| formula | space group | system | theory | result |
|---|---|---|---|---|
| AlTa | P63/mmc | - | HISS | density of states within about 0.2 eV of the Fermi level 0.308 states/eV per atom; mean Fermi velocity 7.937 10⁵ m/s |
| Ga2PdIrLa | P4/nmm | - | GGA-PBEsol | lowest optical phonon at the zone centre (negative if imaginary) 45.69 cm⁻¹ |
| MnHf4 | I4/m | neutral vacant Hf site, supercell size: 25 atoms | GGA-PBEsol | density of states within about 0.4 eV of the Fermi level 0.994 states/eV per atom |
| PdPt3 | P63/mmc | (0001)-oriented surface, slab thickness = 7.0 Å | GGA-PBEsol | surface energy 1.62 J/m2 |
| AlCu5 | P-62m | (10-10)-oriented surface, slab thickness = 3.8 Å | HSE | work function 4.14 eV |
| Al4CuNiCo2 | P4/mmm | neutral vacant Co site, 32-atom host supercell, chemical potentials taken from the elemental phases | PET-OMat-S (machine-learned potential) | formation energy 1.00 eV |
| Al2Ag3Cu3 | Pmm2 | - | HSE | volume 14.8 Å³/atom |
| Zn4Ni3 | P63/m | Au substituting for Zn (next to 9 Ni and 3 Zn), on 1 of 16 sublattice sites | PET-OMat-S (machine-learned potential) | substitution energy 0.44 eV |
| V2NiO6 | C2/c | (0 0 1)-oriented surface, slab thickness = 5.3 Å | r2SCAN+rVV10 | magnetic moment 0.22 μB/atom |
| Y3PSbAs | C2/m | - | LDA | calculated band gap 0.00 eV |
| CdZnMg2Te4 | I-4 | - | GGA-PBEsol | volume 32.2 Å³/atom |
| L21 AlPd2Sc | - | - | HSE | density of states within about 0.4 eV of the Fermi level 0.390 states/eV per atom |